{"compound": "InGaZnO4 (amorphous, low density, 4.75 g/cm³)", "system": "O atom (bonded to 1 In, 1 Ga and 2 Zn; 3.89 Å from the defect) at interstitial H (charge -1; as a hydroxyl; nearest metals Ga at 2.4 Å, Zn at 2.5 Å, In at 2.5 Å, Zn at 3.0 Å and In at 3.0 Å)", "method": "r²SCAN", "remark": "such values missed their lab check; a learned potential made the glass; it may ionize in a larger cell; metals trap two of the electrons, and in HSE06 such forms are almost never as stable as charge +1", "quadrupole coupling C_Q of ¹⁷O [MHz]": -2.69, "field-gradient asymmetry η": 0.24}